Calculated properties

[SevenNet-0+D3(BJ) (machine-learned potential)] monoclinic C₅H₄Cl₂OS₂ (C2/c, #15): bulk modulus = 14 GPa
[SevenNet-l3i5 (machine-learned potential)] rhombohedral BaF₆Os (R3̄m, #166): bulk modulus = 46 GPa
[PBEsol] trigonal Ag₂N₂Ti (P3̄m1, #164): bulk modulus = 168 GPa
[MACE-MPA-0 (machine-learned potential)] orthorhombic MnSn₄ (Fmmm, #69): bulk modulus = 40 GPa
[r2SCAN] tetragonal cesium tetrabromomanganate(II) (I4/mmm, #139) (remark: not the ground state): bulk modulus = 18 GPa
[EAM (force field)] monoclinic AlCuNi₂ (P2/m, #10) (remark: doubtful: it relaxed to a cell whose proportions differ from the given one's by over 8%): bulk modulus = 72 GPa
[PET-OMAD-S (machine-learned potential)] rhombohedral Al₂As₅Ga₆Sb₃ (R3m, #160): bulk modulus = 56 GPa
[PET-OMat-S (machine-learned potential)] orthorhombic Al₃As₃Ga₄P₄ (Imm2, #44): bulk modulus = 71 GPa
[PBEsol] monoclinic CrH₆Li₃ (C2/m, #12): bulk modulus = 43 GPa
[PET-OMat-S (machine-learned potential)] tetragonal AlLa₂Li₃Pb₄ (P4̄m2, #115): bulk modulus = 43 GPa
[PBEsol] cubic Ba₂O₆TaZr (Fm3̄m, #225): bulk modulus = 178 GPa
[MACE-MPA-0 (machine-learned potential)] BaHfSb2O8 (C2/m): bulk modulus = 41 GPa